Task: estimate the PBEsol result for a neutral V$_\text{H}$ center (site 1 of 2) in LiHS (Pmc2$_1$, #26) (24-atom cell, from the pure elements).
Answer: E$_f$ 1.7 eV

Task: estimate the PBEsol result for a neutral V$_\text{Sn}$ center in ordered Sn$_{0.5}$Si$_{0.5}$O$_2$ (Cmmm, #65) (under -1.5% of biaxial strain in the (010) plane ({110} on the underlying tetragonal axes), 24-atom cell, from the pure elements) (remark: doubtful).
Answer: E$_f$ 9.2 eV

Task: estimate the LDA result for a neutral V$_\text{O}$ center (4-fold site) in La$_2$O$_3$ (C2/m, #12) (under -2.4% of biaxial strain in the (10-10) plane, 30-atom cell, O-rich).
Answer: E$_f$ 7.1 eV

Q: What does MACE-MPA-0 (machine-learned potential) give for a neutral Ge-on-Si antisite (site 2 of 2) in GeSi3O8 (Cmmm) (24-atom cell, from the pure elements)?
A: The E$_f$ is 3.2 eV.

Q: What does r2SCAN give for a neutral V$_\text{C}$ center (next to 1 Ge and 3 Si) in ordered Ge$_{1.5}$Si$_{1.5}$C (P3m1, #156) (32-atom cell, from the pure elements) (remark: doubtful: it includes the strain energy of another functional's geometry)?
A: The E$_f$ is -1.8 eV.

Task: estimate the MACE-MPA-0 (machine-learned potential) result for a neutral H interstitial in Li2SrNb2O7 (Cmcm) (24-atom cell, from the pure elements).
Answer: E$_f$ 0.2 eV

Task: estimate the MACE-MPA-0 (machine-learned potential) result for a neutral Ge vacancy in In2Ge2O7 (Fd-3m) (44-atom cell, from the pure elements).
Answer: E$_f$ 10.3 eV

Task: estimate the rev-vdW-DF2 result for a neutral Mo$_\text{Se}$ center (site 1 of 3) in MoTaSe$_3$Te (P3m1, #156) (24-atom cell, from the pure elements).
Answer: E$_f$ 3.5 eV